Formula & Space group & Method & Remark & Result \\
\hline
VMnTe$_3$ & P2$_1$/m & r2SCAN+rVV10 & - & magnetisation 0.55 T; spin polarisation at Fermi level 93 % \\
Ag$_8$Cu & I4/mmm & DFT (r2SCAN) & metallic, and in good metals electrons carry most of the heat & bulk over shear modulus 3.47; longitudinal sound speed 3.81 km/s; transverse sound speed 1.74 km/s; mean sound speed 1.96 km/s; Debye temperature 228 K; minimum lattice thermal conductivity 0.62 W/(m K) \\
Ca$_2$TlRbF$_6$ & Fm-3m & r2SCAN shifted to the HSE06 gap with spin–orbit coupling & - & onset of direct absorption at 10 per μm 6.20 eV; direct absorption at 589 nm 0.00 per μm; efficiency of an ideal solar cell 0.5 μm thick by direct absorption 0.0 % \\
GaTa$_3$N & Cmcm & DFT (r2SCAN) & - & nearest neighbours (Ta–N) 2.12 Å; nearest neighbours (Ta–Ga) 2.64 Å \\